Simulation summary

Compound, Space group, Case, Functional, Remark, Result, observed
montebrasite (LiAl(PO4)(OH)), -, -, r2SCAN+D3, -, ΔH_f -2.6 eV per atom, -
EuMg2Sb2, P-3m1, -, HSEsol, -, calculated minimum direct band gap 1.71 eV, -
MnP-type IrSi, Pnma, -, revTPSS, -, magnetization M 0.0 μB per atom, -
ferrosilite (FeSiO3), Pbca, -, HSE06+D3, D3 may have made this false, ΔH_f -2.5 eV per atom, "formation enthalpy = -2390.4 kJ/mol for Fe2Si2O6 (ferrosilite, 298 K)"
rock-salt BaTe, -, -, rVV10, -, lattice parameter along the a axis 7.063 Å, a = 7 Å (cF8)
GdRh, Pm-3m, -, AM05, -, speed of sound for longitudinal waves 3.72 km/s; shear-wave speed 1.58 km/s; Debye temperature 196 K, "Debye temperature = 198 K (CsCl type, polycrystal, calorimetric, heat pulse calorimetry)"
Sr2Si5N8, Pmn21, on the r2SCAN structure, HSE06 with spin-orbit coupling, -, calculated bandgap energy 4.5 eV, "optical gap = 4.4 eV (approximate, reflection spectrum)"
hcp Er, -, -, rev-vdW-DF2, -, polycrystalline shear modulus G 30.1 GPa; isotropic Young's modulus 74.2 GPa; orientation-averaged Poisson's ratio 0.233; elastic stiffness constant C11 84.6 GPa; elastic stiffness constant C12 25.1 GPa; elastic stiffness constant C13 26.0 GPa, "shear modulus = 29.6 GPa (low reliability), Young's modulus = 69.9 GPa (hexagonal), Poisson's ratio = 0.237 (hcp, 300 K), C11 = 86.3 GPa (hcp, single crystal, 298 K, adiabatic), C12 = 30.5 GPa (hcp, single crystal, 298 K), C13 = 22.6 GPa (hexagonal, single crystal, 298 K)"
Ba2CuTeO6, C2/m, -, BEEF-vdW, it relaxed far from the starting structure, ΔH_f -1.8 eV per atom, -
rock-salt NaF, Fm-3m, -, "r2SCAN, Reuss's bound at 300 K", -, bulk elastic modulus 48 GPa, "bulk modulus = 48.5 GPa (single crystal, 300 K, from measured single-crystal elastic constants)"
hcp Dy, -, -, PBE, -, speed of sound for longitudinal waves 2.96 km/s; shear-wave speed 1.74 km/s; Debye temperature 180 K, "longitudinal speed of sound = 2.96 km/s (298 K), transverse speed of sound = 1720 m/s, Debye temperature = 158 K (hcp, calorimetric)"
hexagonal CrH, P63/mmc, -, MS2, -, spin magnetic moment of Cr 1.76 μ_B, -
chalcopyrite CdGeAs2, -, -, PBE, -, ΔH_f -0.1 eV per atom, formation enthalpy = -64.8 kJ/mol
wurtzite CdSe, P63mc, on the r2SCAN+rVV10 structure, HSE06, on the structure from r²SCAN+rVV10, high-frequency relative permittivity 5.96, electronic permittivity = 5.8 (wurtzite)
AgI, F-43m, -, HSE06, -, calculated bandgap energy 2.5 eV, band gap = 2.8 eV (zincblende)
skutterudite CeRu4P12, -, -, r2SCAN+rVV10, -, cohesive energy per atom 5.12 eV per atom, -